Simulation summary

| formula | space group | case | functional | remark | result |
|---|---|---|---|---|---|
| InPd3Mg4 | P4/mmm | - | HSE06 | - | volume 17.3 Å³ per atom |
| V2TeSe3 | P-3m1 | - | r2SCAN+D3(BJ) | doubtful: the cell and its end members may not have kept one structure | energy of mixing from VTe2 and VSe2 in the P-3m1 structure 3.228 meV/atom |
| AlCo3V2 | P4/mmm | - | r2SCAN | - | net moment 0.69 μB per atom |
| Cu3RuY4 | P4/mmm | - | PBEsol | - | lowest optical phonon at the zone centre (negative if imaginary) 55.13 cm⁻¹; resistivity from phonons at 300 K (in the basal plane) 20.14 μΩ cm; resistivity from phonons at 300 K (along c) 24.95 μΩ cm; electron-phonon coupling constant λ 0.346; electrons' mean free path at 300 K 6.667 nm |
| Al3CuMo4 | P3m1 | - | EAM (force field) | - | elastic constant C44 18.80 GPa; Poisson's ratio (Hill average) 0.370; longitudinal speed of sound in a polycrystal 4.433 km/s; transverse speed of sound in a polycrystal 2.015 km/s; elastic Debye temperature 264.8 K |
| K2PbI4 | C2/m | on the lattice of Rb2PbI4 | HSE06 | without LO-TO splitting | top optical phonon 99 cm⁻¹ |
| MoBr3 | R-3c | - | HSE06 | not the ground state; doubtful: two programs disagree under PBEsol | calculated band gap 2.10 eV |
| Ru2TiGe | Fm-3m | shear strain of +3.6% between the [110] and [001] directions | LAK | - | density of states within about 0.2 eV of the Fermi level 0.016 states/eV per atom |
| Ag3K2CsSb2 | R-3m | - | LDA | - | volume 29.4 Å³ per atom |
| InScK2O4 | P2/m | in the K2TlInO4 lattice | GW (G₀W₀@HSE06) | - | calculated smallest direct gap 4.873 eV |
| Hg2Zr3Hf | P4mm | in the HfZr3Pt2 lattice | HSE06 | - | lowest optical phonon at the zone centre (negative if imaginary) 81.94 cm⁻¹ |
| Sr2Ir3Rh | R-3m | - | PBEsol | - | resistivity times mean free path, ρλ (in the basal plane) 12.24 10⁻¹⁶ Ω m²; resistivity times mean free path, ρλ (along c) 16.55 10⁻¹⁶ Ω m²; Poisson's ratio (Hill average) 0.338; longitudinal speed of sound in a polycrystal 4.265 km/s; transverse speed of sound in a polycrystal 2.109 km/s; elastic Debye temperature 266.3 K |